Computed values

KSn₂Ge₃ [#12] by r²SCAN -> net moment 0.00 μB/atom